{"formula": "Al2GeTe", "sg": "I-42d", "case": "+0.75% shear strain between [100] and [001]", "xc": "r2SCAN meta-GGA", "E_strained − E_unstrained [meV/atom]": 0.195, "σ_shear [GPa]": 0.311}